one H2 molecule on free-standing monolayer h-BN with a triangular nine-atom hole (six B and three N) whose 9 rim atoms each carry one H, in the physisorbed state by HSE06-D3(BJ) on r2SCAN+rVV10 geometries → computed HOMO–LUMO gap at the Γ point in a periodic sheet of 96 atoms 5.40 eV